First-principles data

- MoWPt8 in P4/m: MACE-MPA-0 (machine-learned potential) atomic volume 15.5 Å³/atom